bcc Hg, r2SCAN-optimized geometry | r2SCAN + Boltzmann transport with a constant mean free path (remark: not checked against measurements; the lattice has imaginary phonons at 295 K in one or more functionals) | transverse ordinary magnetoresistance Δρ/ρ$_0$ (three-axis mean, B × mean free path = 100 T·nm) 0.89 % | transverse ordinary magnetoresistance Δρ/ρ$_0$ (three-axis mean, B × mean free path = 1000 T·nm) 41 % | longitudinal Lorentz-force magnetoresistance Δρ/ρ$_0$ (three-axis mean, B × mean free path = 100 T nm) 0.40 % | longitudinal Lorentz-force magnetoresistance Δρ/ρ$_0$ (three-axis mean, B × mean free path = 1000 T nm) 15 %
La$_3$Pd$_5$Si (space group Imma), r2SCAN-relaxed structure, a < c < b | PBEsol + Boltzmann transport with a constant mean free path (remark: not checked against measurements) | transverse ordinary magnetoresistance Δρ/ρ$_0$ (three-axis mean, B × mean free path = 100 T·nm) 4.5 % | transverse ordinary magnetoresistance Δρ/ρ$_0$ (three-axis mean, B × mean free path = 1000 T·nm) 100 % | longitudinal Lorentz-force magnetoresistance Δρ/ρ$_0$ (three-axis mean, B × mean free path = 100 T nm) 2.2 % | longitudinal Lorentz-force magnetoresistance Δρ/ρ$_0$ (three-axis mean, B × mean free path = 1000 T nm) 35 %
YAgSi (space group P$\bar{6}$2m), r2SCAN-optimized geometry | HSE06 + Boltzmann transport with a constant mean free path (remark: not checked against measurements) | transverse ordinary magnetoresistance Δρ/ρ$_0$ (three-axis mean, B × mean free path = 100 T·nm) 3.9 % | transverse ordinary magnetoresistance Δρ/ρ$_0$ (three-axis mean, B × mean free path = 1000 T·nm) 140 % | longitudinal Lorentz-force magnetoresistance Δρ/ρ$_0$ (three-axis mean, B × mean free path = 100 T nm) 1.2 % | longitudinal Lorentz-force magnetoresistance Δρ/ρ$_0$ (three-axis mean, B × mean free path = 1000 T nm) 19 %
Ag$_3$BO$_3$ (space group R32), r2SCAN-optimized geometry | PBEsol + Boltzmann transport with a constant mean free path (remark: not checked against measurements; the lattice has imaginary phonons at 295 K in one or more functionals) | transverse ordinary magnetoresistance Δρ/ρ$_0$ (three-axis mean, B × mean free path = 100 T·nm) 0.48 % | transverse ordinary magnetoresistance Δρ/ρ$_0$ (three-axis mean, B × mean free path = 1000 T·nm) 29 % | longitudinal Lorentz-force magnetoresistance Δρ/ρ$_0$ (three-axis mean, B × mean free path = 100 T nm) 0.10 % | longitudinal Lorentz-force magnetoresistance Δρ/ρ$_0$ (three-axis mean, B × mean free path = 1000 T nm) 4.6 %
YPt$_2$In (space group P6$_3$/mmc), r2SCAN-optimized geometry | HSE06 + Boltzmann transport with a constant mean free path (remark: not checked against measurements) | transverse ordinary magnetoresistance Δρ/ρ$_0$ (three-axis mean, B × mean free path = 100 T·nm) 1.2 % | transverse ordinary magnetoresistance Δρ/ρ$_0$ (three-axis mean, B × mean free path = 1000 T·nm) 35 % | longitudinal Lorentz-force magnetoresistance Δρ/ρ$_0$ (three-axis mean, B × mean free path = 100 T nm) 0.59 % | longitudinal Lorentz-force magnetoresistance Δρ/ρ$_0$ (three-axis mean, B × mean free path = 1000 T nm) 14 %
TiNiAs (space group Pnma), structure optimized with r2SCAN, axes chosen so that c > a > b | HSE06 + Boltzmann transport with a constant mean free path (remark: not checked against measurements) | transverse ordinary magnetoresistance Δρ/ρ$_0$ (three-axis mean, B × mean free path = 100 T·nm) 2.4 % | transverse ordinary magnetoresistance Δρ/ρ$_0$ (three-axis mean, B × mean free path = 1000 T·nm) 53 % | longitudinal Lorentz-force magnetoresistance Δρ/ρ$_0$ (three-axis mean, B × mean free path = 100 T nm) 1.5 % | longitudinal Lorentz-force magnetoresistance Δρ/ρ$_0$ (three-axis mean, B × mean free path = 1000 T nm) 33 %
Sc2BC2 (space group I4/mmm), r2SCAN structure | LAK + Boltzmann transport with a constant mean free path (remark: not checked against measurements) | transverse ordinary magnetoresistance Δρ/ρ$_0$ (three-axis mean, B × mean free path = 100 T·nm) 0.52 % | transverse ordinary magnetoresistance Δρ/ρ$_0$ (three-axis mean, B × mean free path = 1000 T·nm) 14 % | longitudinal Lorentz-force magnetoresistance Δρ/ρ$_0$ (three-axis mean, B × mean free path = 100 T nm) 0.24 % | longitudinal Lorentz-force magnetoresistance Δρ/ρ$_0$ (three-axis mean, B × mean free path = 1000 T nm) 8.7 %
ScOs$_3$B$_4$ (space group Cmcm), r2SCAN-relaxed structure, a < c < b | r2SCAN + Boltzmann transport with a constant mean free path (remark: not checked against measurements) | transverse ordinary magnetoresistance Δρ/ρ$_0$ (three-axis mean, B × mean free path = 100 T·nm) 0.54 % | transverse ordinary magnetoresistance Δρ/ρ$_0$ (three-axis mean, B × mean free path = 1000 T·nm) 28 % | longitudinal Lorentz-force magnetoresistance Δρ/ρ$_0$ (three-axis mean, B × mean free path = 100 T nm) 0.16 % | longitudinal Lorentz-force magnetoresistance Δρ/ρ$_0$ (three-axis mean, B × mean free path = 1000 T nm) 7.7 %